bare ruthenium(0001), tris(acetylacetonato)ruthenium adsorbed on a full inhibitor layer of (dimethylamino)trimethylsilane (bound by SiMe3(NMe2) → SiC5H14N* + ½ H2; 1.9 per nm²), less one molecule per cell,, 1.57 nm² cell by r2SCAN+rVV10 -> nearest molecule-to-surface Ru-Ru distance 2.60 angstrom, shortest oxygen–ruthenium distance, from the molecule to the surface 1.98 angstrom, z(Ru, precursor) − z(top heavy atom, undisturbed layer) -2.4 angstrom, sum of the Bader net atomic charges over the adsorbed molecule -1.45 e